DFT results

| crystal | system | method | remark | bond distance R(Hf–O) [Å] | minimum Hf–C bond length [Å] | distance from Hf to its farthest bonded C neighbor [Å] | adsorbate–substrate bond distance d(Hf–O) [Å] | height relative to the topmost heavy atom of the surface before adsorption [Å] |
|---|---|---|---|---|---|---|---|---|
| Mo(110)-(2×1)-O (θ = 1/2, 3-fold hollow sites) | Hf atom (in C13H17HfO; bonded to O and 10 C, and to O of the surface) of reacted Hf(MeCp)2Me(OMe) (split into C13H17HfO (on Mo and O) and CH3 (on Mo)), surface coverage 0.55 nm⁻² | r²SCAN+rVV10 | other products may be lower | 2.07 | 2.49 | 2.62 | 2.10 | 2.2 |